DFT results

Crystal & Symmetry & Functional & Average Bader volume of In [Å^3] & Average Bader volume of V [Å^3] & Average Bader volume of O [Å^3] \\
\hline
monoclinic In2V2O7 (indium vanadium oxide) & Cm & r2SCAN+U & 12.4 & 7.8 & 15.2 \\